Formula  Symmetry  Theory  Remark  Magnetic moment [μB per atom]
CaFe$_3$Ga$_2$  P6/mmm, #191  r²SCAN  the magnetic order is undecided  1.13
Li4AlO2  R-3m  r²SCAN  -  0.00
CsPa$_6$Te$_2$  I4/mmm, #139  r2SCAN+rVV10  the magnetic order is undecided  0.00
GeKLiP$_4$Zn  I-4, #82  r2SCAN+rVV10  -  0.00